Simulation summary

hexagonal tungsten trioxide [P6/mmm] by LAK (remark: doubtful: it includes the strain energy of another functional's geometry) → energy of formation -2.32 eV/atom; vs lab value: WO3 (P21/c): formation enthalpy = -201.45 kcal/mol (298 K, yellow form)
Ga3Al2P5 [Cm], -2% uniaxial strain along [100] by HSE06@PBE → theoretical band gap 2.03 eV
ordered Bi2Se0.5Te2.5, 2D form, uniaxial strain of +2% parallel to the shortest primitive vector, no Poisson relaxation by GGA-PBE (remark: doubtful) → electron affinity 4.84 eV
NaCl-type mercury telluride by PET-OMat-S (machine-learned potential) → longitudinal speed of sound in a polycrystal 2.858 km/s, transverse speed of sound in a polycrystal 1.417 km/s, elastic Debye temperature 154.1 K; vs lab value: HgTe (F-43m): longitudinal speed of sound = 2.76 km/s (298 K), Debye temperature = 147.5 K (calorimetric, limit T to 0 K)
HfWTi2O8 [Imm2], -2.4% uniaxial deformation along [010], cell otherwise fixed by GGA-PBEsol → largest spin moment on one atom 0.423 μB, energy relative to the unstrained cell 9.787 meV/atom, uniaxial stress, positive in tension -11.45 GPa
C54 titanium disilicide, 4.5 GPa by LAK → density of states within about 0.2 eV of the Fermi level 0.327 states/eV per atom
K4Ag2AsBi [Amm2], +3% biaxial strain in the (001) plane, other dimensions held by HSE06@PBE → theoretical band gap 1.41 eV
ordered Si0.5Sn0.5 [R3m] by rSCAN (remark: doubtful) → density of states within about 0.2 eV of the Fermi level 0.110 states/eV per atom